Calculated properties

SrLi$_3$ in Fm$\bar{3}$m
functional: DFT-PBEsol
remark: doubtful: the cell and its end members may not have kept one structure
mixing energy relative to Sr and Li in the Im$\bar{3}$m structure: 73.75 meV per atom